Simulation summary

| Formula | Functional | Result |
|---|---|---|
| Cu–0.072% Ta with a grain size of 120 nm and Σ5(100) twist grain boundaries | GGA-PBE | activation energy of the metal in the covered boundary 1.18 eV; segregation energy -0.638 eV |
| Cu with 0.22% Zr, 60 nm grains and Σ5(310) boundaries | Our DFT code (PBE) with saddles | activation energy of the metal in the covered boundary 1.35 eV; solute left in the grains 0.029 at%; segregation energy -1.63 eV; log10 of the lifetime in hours 6.33 |
| polycrystalline Cu containing 0.5% Zr (grain size 30 nm, Σ5(310) boundaries) | GGA-PBE | activation energy of the metal in the covered boundary 1.36 eV; segregation energy -1.80 eV |
| polycrystalline Al containing 0.08% Y (grain size 200 nm, Σ5(310) boundaries) | PBE saddle and defect formation energies | activation energy of the metal in the covered boundary 1.05 eV |
| Cu–0.072% Ti with a grain size of 120 nm and Σ5(100) twist grain boundaries | GGA-PBE | activation energy of the metal in the covered boundary 1.09 eV; segregation energy -0.399 eV |
| polycrystalline Cu containing 0.15% Zr (grain size 100 nm, Σ5(310) boundaries) | Our DFT code (PBE) with saddles | activation energy of the metal in the covered boundary 1.35 eV; solute left in the grains 0.035 at%; segregation energy -1.63 eV; log10 of the lifetime in hours 6.37 |
| Cu with 0.225% Ti, 30 nm grains and Σ5(310) boundaries | GGA-PBE | activation energy of the metal in the covered boundary 1.37 eV; segregation energy -1.00 eV |
| Cu with 0.15% Hf, 120 nm grains and Σ5(310) boundaries | VASP (PBEsol) with Borisov's relation | activation energy of the metal in the covered boundary 1.46 eV; solute left in the grains 0.056 at%; segregation energy -1.53 eV; log10 of the lifetime in hours 6.00 |